Simulation summary

tetragonal Cs2SnCl5Br [I4mm] by r2SCAN → calculated smallest direct gap 2.758 eV